First-principles data

crystal, case, theory, remark, result
β-Si3N4(0001) substrate with reactive-site densities of 6.0 NH2/nm² and 6.0 NH/nm², "reaction N-Hf(NH2)2(NEtMe)* + NH3 → N-Hf(NH2)3* + HNEtMe (co-reactant's ligand exchange; following N-H* + Hf(NEtMe)4 → N-Hf(NEtMe)3* + HNEtMe and then N-Hf(NEtMe)3* + NH3 → N-Hf(NH2)(NEtMe)2* + HNEtMe and then N-Hf(NH2)(NEtMe)2* + NH3 → N-Hf(NH2)2(NEtMe)* + HNEtMe; the grafted Hf is bonded to one NH and one NH2 of the surface), surface supercell of 1.50 nm²", transition-state theory on RPBE//r²SCAN+rVV10, r2SCAN+rVV10 missed its lab check on barriers, log10 of the rate in s⁻¹ per unoccupied site for gas-phase reactant at 1 Torr crossing the barrier at 100 °C -5.1; log10 of the rate in s⁻¹ per unoccupied site for gas-phase reactant at 1 Torr crossing the barrier at 200 °C -3.5; log10 of the rate in s⁻¹ per unoccupied site for gas-phase reactant at 1 Torr crossing the barrier at 300 °C -2.5; log10 of the rate in s⁻¹ per unoccupied site for gas-phase reactant at 1 Torr crossing the barrier at 400 °C -1.7
H-covered Si(001)-2×1, "reaction GeCl2(g) + H* → GeHCl2* (insertion in a surface bond) at a surface Si atom, 2.36 nm² cell", transition-state theory on rev-vdW-DF2//r²SCAN+rVV10, not checked against measurements, "log10 of the gas-surface reaction rate per available site (s⁻¹) at a reactant partial pressure of 1 Torr and 400 °C -3.8; log10 of the gas-surface reaction rate per available site (s⁻¹) at a reactant partial pressure of 1 Torr and 600 °C -2.6; log10 of the gas-surface reaction rate per available site (s⁻¹) at a reactant partial pressure of 1 Torr and 800 °C -1.8; log10 of the gas-surface reaction rate per available site (s⁻¹) at a reactant partial pressure of 1 Torr and 1000 °C -1.2; log10 k for the surface reaction of the adsorbed reactant (k in s⁻¹, 400 °C) 3.7; log10 k for the surface reaction of the adsorbed reactant (k in s⁻¹, 600 °C) 5.7"
α-cristobalite SiO2(101) surface with 4.9 single silanols/nm², "etch step (*O)3Ge(OH) + HF(g) → (*O)3GeF + H2O(g) (HF replacing OH; Ge in place of the reacting Si atom), in-plane cell area of 1.63 nm²", transition-state theory on r²SCAN+rVV10, this method missed its lab check on barriers, log10 of the forward rate per vacant site (s⁻¹) from the gas at a reactant partial pressure of 1 Torr and 250 °C 0.4; log10 of the forward rate per vacant site (s⁻¹) from the gas at a reactant partial pressure of 1 Torr and 600 °C 1.2; log₁₀ of the surface reaction rate constant k (s⁻¹) from the adsorbed state at 25 °C -1.1; log₁₀ of the surface reaction rate constant k (s⁻¹) from the adsorbed state at 250 °C 4.7; log₁₀ of the surface reaction rate constant k (s⁻¹) from the adsorbed state at 600 °C 7.8
"H-precovered 4H-SiC(0001) surface with bilayer steps, bare only where the reaction needs open sites", "reaction NH3(g) → NH2* + H* (dissociative adsorption) at two neighbouring atoms of a step's edge (bare C and bare C), surface supercell of 2.62 nm²", transition-state theory on ωB97M-V//r²SCAN+rVV10, r2SCAN+rVV10 missed its lab check on barriers; a spin crossing wasn't calculated, "log10 of the rate in s⁻¹ per unoccupied site for gas-phase reactant at 1 Torr crossing the barrier at 1600 °C 4.7; log10 k (s⁻¹) for barrier crossing from the adsorbed state, 1100 °C 12.3; log10 k (s⁻¹) for barrier crossing from the adsorbed state, 1350 °C 12.5; log10 k (s⁻¹) for barrier crossing from the adsorbed state, 1600 °C 12.6"
fluorinated β-Ga2O3(010) with 11.6×10¹⁴ F/cm², "ligand transfer F* + SiHCl(CH3)2 → Cl* + SiHF(CH3)2, which hands Cl to a top Ga atom (originally bonded to 3 F and 2 O), cell area 1.37 nm²", transition-state theory on r²SCAN+rVV10, "this method missed its lab check on barriers; the surface is metastable, as it has a lower form", "base-10 logarithm of the forward rate per unoccupied site in s⁻¹, from the gas at 1 Torr, 250 °C 3.9; base-10 logarithm of the forward rate per unoccupied site in s⁻¹, from the gas at 1 Torr, 350 °C 3.2; log10 k (k in s⁻¹) at 150 °C, starting from the adsorbed state 5.1; log10 k (k in s⁻¹) at 250 °C, starting from the adsorbed state 6.3; log10 k (k in s⁻¹) at 350 °C, starting from the adsorbed state 7.2"
Cl-covered Si(001)-2×1, "reaction P(SiH3)3(g) + Cl* → P(SiH3)2* + SiH3Cl(g) (exchange with a surface group; the two bonds swap partners) at a surface Ge atom next to Ge, 2.36 nm² cell", transition-state theory on r²SCAN+rVV10, not checked against measurements, "log10 of the rate in s⁻¹ per unoccupied site for gas-phase reactant at 1 Torr crossing the barrier at 400 °C -7.3; log10 of the rate in s⁻¹ per unoccupied site for gas-phase reactant at 1 Torr crossing the barrier at 600 °C -5.9; log10 of the rate in s⁻¹ per unoccupied site for gas-phase reactant at 1 Torr crossing the barrier at 800 °C -5.0; log10 of the rate in s⁻¹ per unoccupied site for gas-phase reactant at 1 Torr crossing the barrier at 1000 °C -4.3; log10 k (s⁻¹) for barrier crossing from the adsorbed state, 400 °C 2.0; log10 k (s⁻¹) for barrier crossing from the adsorbed state, 600 °C 3.7"
"hydroxylated monoclinic HfO2(-111) surface with terminal and bridging OH densities of 2.3 and 2.3 nm⁻², respectively", "reaction O-Hf(NEt2)3* + H2O → O-Hf(NEt2)2(OH)* + HNEt2 (co-reactant's ligand exchange; following O-H* + Hf(NEt2)4 → O-Hf(NEt2)3* + HNEt2; the grafted Hf is bonded to two O of the surface), surface supercell of 1.31 nm²", transition-state theory on r²SCAN+rVV10, this method missed its lab check on barriers; a higher saddle may lie on the way; the barrier may be largely the molecule's release from another site, "log10 of the rate in s⁻¹ per unoccupied site for gas-phase reactant at 1 Torr crossing the barrier at 300 °C -1.4; log10 of the rate in s⁻¹ per unoccupied site for gas-phase reactant at 1 Torr crossing the barrier at 400 °C -0.9; log10 k (s⁻¹) for barrier crossing from the adsorbed state, 100 °C -8.8; log10 k (s⁻¹) for barrier crossing from the adsorbed state, 200 °C -4.2; log10 k (s⁻¹) for barrier crossing from the adsorbed state, 300 °C -1.2; log10 k (s⁻¹) for barrier crossing from the adsorbed state, 400 °C 0.8"
amorphous InGaZnO4 with an areal OH density of 6.9 groups/nm², "reaction O-AlMe2* + H2O → O-AlMe(OH)* + CH4 (co-reactant's ligand exchange; following O-H* + AlMe3 → O-AlMe2* + CH4; the grafted Al is bonded to one O and one OH of the surface), surface supercell of 1.16 nm²", transition-state theory on rev-vdW-DF2//r²SCAN+rVV10, r2SCAN+rVV10 missed its lab check on barriers; one patch of a glass that a learned potential made; other bonds change too; the barrier may be largely the molecule's release from another site, "log10 of the rate in s⁻¹ per unoccupied site for gas-phase reactant at 1 Torr crossing the barrier at 100 °C 0.5; log10 of the rate in s⁻¹ per unoccupied site for gas-phase reactant at 1 Torr crossing the barrier at 200 °C 0.6; log10 of the rate in s⁻¹ per unoccupied site for gas-phase reactant at 1 Torr crossing the barrier at 300 °C 0.7; log10 of the rate in s⁻¹ per unoccupied site for gas-phase reactant at 1 Torr crossing the barrier at 400 °C 0.8; log10 k (s⁻¹) for barrier crossing from the adsorbed state, 100 °C 2.3; log10 k (s⁻¹) for barrier crossing from the adsorbed state, 200 °C 4.4"